| Crystal | Symmetry | System | Method | Remark | Result |
|---|---|---|---|---|---|
| non-crystalline TiO2 | - | one Ar atom, bottleneck of one cell, ring = 5 Ti + 5 O, d(bottleneck center–nearest atom) = 1.62 Å in the unperturbed host, guest–host d_min = 2.44 Å for Ar···O | r2SCAN+rVV10 | not checked against measurements; a learned potential made the glass; bonds of the glass change | permeation barrier (highest point on the lowest-barrier path through the glass, relative to the free gas) 3.62 eV; activation energy for diffusion, from the most stable site to the top of the easiest path through the glass 3.24 eV; zero-point vibrational energy correction to the permeation barrier height 0.04 eV |
| Ta | Im-3m | Re on Ta's site at the top of the slip by 1/2[1-11] on (110) | DFT-r2SCAN | - | Bader charge on Re at the site closest to the fault plane -1.54 e; dNN(Re), site closest to fault plane 2.705 Å; Bader charge on Re in the bulk-like region far from the fault -1.56 e; dNN(Re) far from the fault 2.791 Å; relaxation volume far from the fault -4.2 Å^3 |
| amorphous phase of In-Ga-Zn-O with 2:1:1 cation stoichiometry | - | O vacancy (charge +1; the missing O was bonded to 1 In and 2 Ga; nearest metals Ga at 1.8 Å, In at 2.0 Å, Ga at 2.2 Å, Zn at 3.4 Å and In at 3.6 Å) | HSE06 on r2SCAN geometries | not checked against measurements; a learned potential made the glass; this form is never the stable one in HSE06 | overall ESR hyperfine broadening from In, Ga and H nuclei (standard deviation σ) 112.8 mT; standard deviation of the complete electron paramagnetic resonance line shape from hyperfine coupling to all indium, gallium and hydrogen nuclei but the single largest contributor 71.9 mT; spin PR (fraction of the ~170-atom supercell) 0.039 |
| amorphous In-Zn oxide (In:Zn = 2:1) | - | O atom (bonded to 3 In and 1 Zn; 3.63 Å from the defect) at interstitial H (charge -1; as a hydroxyl; nearest metals Zn at 2.2 Å, In at 2.6 Å, Zn at 2.9 Å, In at 3.1 Å and In at 3.1 Å) | DFT-r2SCAN | such values missed their lab check; a learned potential made the glass; the structure isn't a minimum in HSE06; it may ionize in a larger cell; metals trap two of the electrons, and in HSE06 such forms are almost never as stable as charge +1; includes a lasting rearrangement of the glass | oxygen-17 quadrupolar coupling C_Q 0.64 MHz; asymmetry parameter of the nuclear quadrupole interaction 0.58 |
| Lu-substituted wurtzite Al0.83Sc0.17N (16.7% cation-site substitution) | - | no applied stress, one SQS realization with cell contents Al32Sc8Lu8N48 | DFT-HSE06 | not checked against measurements | a lattice parameter 3.294 Å; unit-cell dimension along the c axis 5.056 Å |
| amorphous SiO2 surface with an OH density of 4.1 nm⁻² | - | reaction O-H* + Ti(NMe2)4 → O-Ti(NMe2)3* + HNMe2 (Ti(NMe2)4 = tetrakis(dimethylamido)titanium) at a full inhibitor layer of acetic acid (bound by AcOH + OH* → C2H3O2* + H2O; 3.4 per nm²), less one molecule per cell,, 1.45 nm² supercell | ωB97M-V//r2SCAN+rVV10 | not checked against measurements; one patch of a glass that a learned potential made; the separated products may be too high; the slab has a lower form | ΔE, separated reactants → separated products -1.01 eV |
| reaction Ir(EtCp)(cod)* → Ir(cyclo[C(CHCH3)CHCHCHCH])(cod)* + H* on Ir(111) precovered with 3.7 NH per nm² | - | 1.61 nm² cell, cod: 1,5-cyclooctadiene | harmonic transition-state theory on RPBE//rev-vdW-DF2 | the search may have missed a lower arrangement of the layer; any barrier to entering the layer is left out; may be too fast, as any rise to the separated fragments isn't counted | decadic logarithm of the reactive sticking coefficient at 300 °C in the absence of blocking by the layer -20.7 |
| amorphous phase of In-Ga-Zn-O with 1:4:1 cation stoichiometry | - | O atom (bonded to 4 Ga; 3.23 Å from the defect) at an O vacancy (charge 0; the missing O was bonded to 3 Ga; nearest metals Ga at 1.5 Å, Ga at 1.7 Å, Ga at 2.3 Å, Ga at 3.1 Å and Zn at 3.1 Å) | LAK on r2SCAN geometries | such values missed their lab check; a learned potential made the glass | oxygen-17 quadrupolar coupling C_Q -3.04 MHz |
| H2O adsorbed on the Mo/N-terminated (001) surface of β-Mo2N | - | - | rev-vdW-DF2 | this method missed its lab check on binding energies | Gibbs adsorption energy within the harmonic approximation at 200 °C and 10 Pa 0.28 eV; Gibbs adsorption energy within the harmonic approximation at 300 °C and 10 Pa 0.49 eV; Gibbs adsorption energy within the harmonic approximation at 400 °C and 10 Pa 0.70 eV |
| beta-Ga2O3 | C2/m | N on O's site, in its lowest form at each charge | DFT-HSE06 | the supercell may bias an open shell's anisotropy; not checked against measurements | defect level E(+1/0) − Ev, hydrostatic strain with ΔV/V₀ = -1.5% 1.609 eV; defect level E(+1/0) − Ev, hydrostatic strain with ΔV/V₀ = +1.5% 1.651 eV; (+1/0) charge transition level above the VBM at -2% biaxial strain in the (001) plane 1.343 eV; (+1/0) charge transition level above the VBM at +2% biaxial strain in the (001) plane 1.782 eV; CTL (+1/0) referenced to the valence band edge at -1% strain, uniaxial loading along [100] 1.541 eV; CTL (+1/0) referenced to the valence band edge at +1% strain, uniaxial loading along [100] 1.715 eV |
| dissociative electron attachment to gas-phase Nb(NH2) giving Nb⁻ + NH2 | - | - | PBE0-D3(BJ)//ωB97X-D3(BJ) | not checked against measurements; an atom's spin-orbit lowering may be too small | Eth (thermochemical, 0 K) 3.30 eV |
| MgO | Fm-3m | in tension along [111], other stresses relaxed | DFT-r2SCAN | - | small-strain Young's modulus 365 GPa |